Calculated properties

Ti$_{2}$OsPdSb$_{2}$ (titanium osmium palladium antimonide) (space group I-42d) by r2SCAN meta-GGA → electron effective mass 1.50 electron masses